compound; case; functional; share of the named motion in the band [%]
alpha-cristobalite SiO₂ (101) surface carrying 4.9 × 10¹⁴ single silanols/cm²; "band of the bend of OH bonded to Si (mixed with the Si-O stretch of OH bonded to Si; motion of the slab's own bonds; the 2nd highest in wavenumber of 3 such; one mode per cell) at the reacting site before the step Hf-O-H* + ZrCl4 → Hf-O-ZrCl3* + HCl (earlier: HfCl4 binds at O-H and loses Cl as HCl, then H2O replaces the grafted group's Cl with OH, releasing HCl (three times)), 1.6 nm² cell"; r²SCAN+rVV10; 66